Simulation summary

Compound; Space group; Case; Theory; Remark; Result
PtNiSi; P4/nmm; -; r²SCAN+rVV10; -; atomic volume 12.5 Å^3/atom
Al3AuPt2Zr3; P31m; neutral Au vacancy (VAu), 54-atom host supercell; DFT-r2SCAN; -; "average outward displacement of the defect's nearest neighbors -0.095 Å; largest host-atom relaxation distance 0.125 Å"
Hf3RhCu2; -; (110) film, about 9 Å thick ({110} on the underlying cubic axes), with Au for the outermost Cu; DFT-r2SCAN; -; workfunction 4.18 eV
SrPd3CuB; P6/mmm; Fe substituting for Pd, 1 in 18; DFT-HSE06; -; "electronic DOS in a window of about ±0.4 eV centered on the Fermi energy 0.259 states/eV per atom; spin polarization ratio near the Fermi energy -8.21 %; total spin magnetic moment of the cell 2.008 μB; largest on-site spin moment 2.691 μB"
BiSnIn3; P21/m; -; DFT-r2SCAN; -; atomic volume 28.6 Å^3/atom
AlScLa2O6; R3; -; DSH; -; "computed largest energy gap near the Fermi level 6.784 eV; computed ε(lowest unoccupied) − ε(highest occupied) 6.784 eV"
GePTe3; P21/m; -; MACE-MPA-0 (machine-learned potential); doubtful: it includes the strain energy of another functional's geometry; formation enthalpy 0.04 eV per atom
Bi2Sb2Se3Te3; -; As substituting for Se (3-fold site) in a sheet, 1 in 6; DFT-r2SCAN; -; ΔE_sub 1.25 eV
Na4BaAs2; R-3m; (11-20) surface, 12.5 Å film; DFT-HSE06; -; computed Eg^dir 0.921 eV
LaPdSiGe; Amm2; -; DFT-PBEsol; -; "electronic DOS in a window of about ±0.4 eV centered on the Fermi energy 0.413 states/eV per atom; E_mix (ref. LaPdGe2 and LaPdSi2, both Cmcm) 9.579 meV atom⁻¹"
ZrYGe(100) slab; P4/nmm; thickness t = 12.4 Å; PET-MAD-S 1.6 (machine-learned potential); -; γ_surf 1.59 J/m²
Ga4CuRh3(100) slab; I4/mmm; thickness t = 10.1 Å; DFT-PBEsol; -; workfunction 4.86 eV
GaFe2Mn(010) slab; Immm; thickness t = 10.0 Å; DFT-PBEsol; -; magnetic moment 1.58 Bohr magnetons per atom
MgBrAt; C2/m; ultrathin sheet, 1 monolayer; HSEsol; -; me* 0.25 m_e
ordered HgSe0.5Te0.5(100) slab; Pmn21; thickness t = 9.0 Å; HSE12; doubtful: it includes the strain energy of another functional's geometry; γ_surf 0.12 J/m²
GaAl4P4As; Cm; (010) surface, 5.8 Å film; DFT-r2SCAN; -; γ_surf 1.03 J/m²
CaPdAuGa2; P4/nmm; -; DFT-PBEsol; without LO-TO splitting; highest phonon wavenumber at q = 0 (without LO–TO splitting) 225 cm-1
HgI2Cl; P1; Te at the I position (TeI) (site 3 of 4), substituted fraction x = 1/16; r²SCAN+D4; doubtful: it includes the strain energy of another functional's geometry; ΔE_sub 1.30 eV
ZnMg5; P4/mmm; neutral O interstitial (O(i)), 54-atom host supercell; DFT-HSE06; -; electronic DOS in a window of about ±0.4 eV centered on the Fermi energy 0.337 states/eV per atom
SnMoS2Se2; P1; -; r²SCAN+rVV10; -; electronic DOS in a window of about ±0.4 eV centered on the Fermi energy 0.343 states/eV per atom
Ta4Nb2Si2C7P; Cm; middle pair; DFT-r2SCAN; -; shortest P–P distance 3.282 Å
Al4Pd2Sc3; P-6; -; DFT-r2SCAN; doubtful; "cell length a 7.257 Å; cell length c 3.521 Å"
tristrontium silicate; I4/mcm; La at the Sr position (LaSr) (10-fold site), substituted fraction x = 1/12; DFT-r2SCAN; -; "computed largest energy gap near the Fermi level 4.658 eV; computed ε(lowest unoccupied) − ε(highest occupied) 0.000 eV"
MoNbS2Se2; Imm2; As at the S position (AsS) (next to 3 Nb), substituted fraction x = 1/8; SCAN+rVV10; -; electronic DOS in a window of about ±0.4 eV centered on the Fermi energy 0.368 states/eV per atom